DFT results

* triclinic ordered Zn$_{0.5}$Cd$_{0.5}$Sn$_{0.5}$Ge$_{0.5}$As$_{2}$ (P1): DFT (PBEsol) mixing enthalpy with respect to P1 ZnCdGe$_{2}$As$_{4}$ and P1 ZnCdSn$_{2}$As$_{4}$ 6.221 meV atom⁻¹